Calculated properties

reaction Ir(C2H4)2(acac)* → Ir(CH3C(O)CC(CH3)O)(C2H4)2* + H* on Ir(111) precovered with 2.5 acac per nm², 1.61 nm² cell, acac: acetylacetonate / rev-vdW-DF2 (remark: this method missed its lab check on clean surfaces' barriers; the barrier may be far too high, as the path may not begin at the reactant's lowest pose; it binds differently on the clean surface) / transition-state energy relative to that on the clean surface, both referenced to the gas phase: 2.11 eV